Calculated properties

## ErNaO2 (R-3m, No. 166)
DFT (r2SCAN) results
mean phonon frequency ⟨ω⟩ for Na atoms: 191 cm⁻¹
mean phonon frequency ⟨ω⟩ for Er atoms: 146 cm⁻¹
mean phonon frequency ⟨ω⟩ for O atoms: 392 cm⁻¹

## CrF6InV (P312, No. 149)
r²SCAN+U results
mean phonon frequency ⟨ω⟩ for In atoms: 53 cm⁻¹
mean phonon frequency ⟨ω⟩ for Cr atoms: 332 cm⁻¹
mean phonon frequency ⟨ω⟩ for V atoms: 255 cm⁻¹
mean phonon frequency ⟨ω⟩ for F atoms: 293 cm⁻¹

## GaTe (R3m, No. 160)
r²SCAN+rVV10 results
mean phonon frequency ⟨ω⟩ for Ga atoms: 161 cm⁻¹
mean phonon frequency ⟨ω⟩ for Te atoms: 109 cm⁻¹

## AgIn(SeO4)2 (C2/m)
DFT (r2SCAN) results
mean phonon frequency ⟨ω⟩ for Ag atoms: 73 cm⁻¹
mean phonon frequency ⟨ω⟩ for In atoms: 163 cm⁻¹
mean phonon frequency ⟨ω⟩ for Se atoms: 334 cm⁻¹
mean phonon frequency ⟨ω⟩ for O atoms: 439 cm⁻¹

## Sr3AlP3 (Cmce)
r²SCAN+rVV10 results
mean phonon frequency ⟨ω⟩ for Sr atoms: 110 cm⁻¹
mean phonon frequency ⟨ω⟩ for Al atoms: 308 cm⁻¹
mean phonon frequency ⟨ω⟩ for P atoms: 226 cm⁻¹

## RbCrO3Cl (P21/c)
DFT (r2SCAN) results
mean phonon frequency ⟨ω⟩ for Rb atoms: 73 cm⁻¹
mean phonon frequency ⟨ω⟩ for Cr atoms: 413 cm⁻¹
mean phonon frequency ⟨ω⟩ for Cl atoms: 160 cm⁻¹
mean phonon frequency ⟨ω⟩ for O atoms: 419 cm⁻¹

## GaZr2 (I4/mcm, No. 140)
DFT (r2SCAN) results
mean phonon frequency ⟨ω⟩ for Zr atoms: 142 cm⁻¹
mean phonon frequency ⟨ω⟩ for Ga atoms: 167 cm⁻¹

## FeGaLa3S7 (P63, No. 173)
DFT (r2SCAN) results
mean phonon frequency ⟨ω⟩ for La atoms: 103 cm⁻¹
mean phonon frequency ⟨ω⟩ for Fe atoms: 131 cm⁻¹
mean phonon frequency ⟨ω⟩ for Ga atoms: 186 cm⁻¹
mean phonon frequency ⟨ω⟩ for S atoms: 227 cm⁻¹